First-principles data

* 2H-tungsten(IV) selenide (P63/mmc), Sb dopant on a W site: r2SCAN+rVV10 with HSE06 band edges (remark: this method missed its lab check) (0/-1) CTL above the VBM 0.55 eV, (0/-1) CTL below the CBM 0.95 eV
* interstitial Cd atom in fluorinated silicate glass (SiOF) containing 7% F, lowest-energy site per supercell, averaged over supercells: DD-PBE0 on r2SCAN geometries (remark: not checked against measurements; the glass is a bond-switching model) (+2/+1) CTL above the VBM 4.74 eV, (+1/0) CTL above the VBM 5.61 eV
* m-hafnium dioxide, interstitial Ta, total spin moment of 0 μB in the +5 charge state and 1 μB in the +4 charge state: HISS (remark: the same atoms are lower as another defect; an unsure charge correction; this method missed its lab check) (+5/+4) CTL above the VBM 2.68 eV, (+5/+4) CTL below the CBM 3.89 eV
* monoclinic hafnium zirconate (Pc), defect pair of a N dopant on an O site and an Al dopant on a Hf site, ordered alloy, lowest-energy configuration for each charge state: r2SCAN (remark: not checked against measurements) (+3/+1) CTL above the VBM 1.23 eV, rate of change with pressure of E_T − E_V for the (+3/+1) level -2 meV/GPa, pressure coefficient of E_C − ε(+3/+1) 15 meV/GPa
* 2H-tungsten disulphide (P63/mmc), interstitial Al: HSE06 (remark: a lower state may be missing; this method missed its lab check) (+2/+1) CTL above the VBM 0.36 eV, (+2/+1) CTL below the CBM 1.23 eV
* 3C-SiC (F-43m), interstitial Mg: HSE06 + a hydrogenic model with r2SCAN's band mass (remark: a lower state may be missing; this method missed its lab check) (+2/+1) CTL above the VBM 2.06 eV, (+2/+1) CTL below the CBM 0.17 eV, (+1/0) CTL above the VBM 2.19 eV, (+1/0) CTL below the CBM 0.04 eV
* HfSiO4 (I41/amd), La on Hf's site, in its lowest form at each charge: HSEsol (remark: not checked against measurements) (+1/0) CTL above the VBM 0.29 eV, rate of change with pressure of E_T − E_V for the (+1/0) level -4 meV/GPa, pressure coefficient of E_C − ε(+1/0) 27 meV/GPa
* rutile magnesium difluoride (P42/mnm), interstitial C: HSE06 (remark: a lower state may be missing; the guest may have taken a host atom's site; the host's gap may be too narrow; this method missed its lab check) (-1/-3) CTL above the VBM 8.94 eV, (-1/-3) CTL below the CBM 0.53 eV